Simulation summary

Within r²SCAN+U, AgNiFeF6 in P-31c is found to have an average QTAIM atomic volume of Ag of 20.1 Å^3, an average QTAIM atomic volume of Ni of 8.9 Å^3, an average QTAIM atomic volume of Fe of 7.3 Å^3 and an average QTAIM atomic volume of F of 14.4 Å^3.
RbFeF4 in Pbcm was studied in r²SCAN+U, where its separation of the two highest valence bands in the VBM spin channel equals 0.00 eV.
Within r²SCAN, Na2Cr2AsSe6 in C2/m is found to have a nearest-neighbour bond length d(Cr–Se) of 2.53 Å, a nearest-neighbour bond length d(As–Se) of 2.61 Å and a nearest-neighbour bond length d(Na–Se) of 2.99 Å.
Zr8Pd3Zn in P4/mmm was studied in r²SCAN, where its elastic constant C11 equals 201 GPa, its elastic constant C12 equals 78.1 GPa, its elastic constant C13 equals 102 GPa, its elastic constant C33 equals 142 GPa, its elastic constant C44 equals 67.7 GPa and its elastic constant C66 equals 46.7 GPa.